Computed values

Formula	System	Theory	Remark	Solute-induced increase in specific grain boundary resistance [fΩ m²]	Areal resistance [fΩ m²]	Mean reflection coefficient for electrons [%]	Ballistic Landauer conductance per unit area [×10¹⁵ S/m²]
Σ5 (310)[001] symmetric tilt grain boundary of Cu3Au-type Al3Sc with substitutional Si on Al sites	boundary loaded with 1.89 solute atoms per nm²	LAK + Landauer transport	the same calculation in r2SCAN missed its lab check on pure metals' clean boundaries; may not be converged	-0.020	1.79	50.8	0.2838